Calculated properties

| compound | space group | method | calculated smallest direct gap [eV] |
|---|---|---|---|
| In₂PBr | P-6m2 | HSE06@PBE | 0.924 |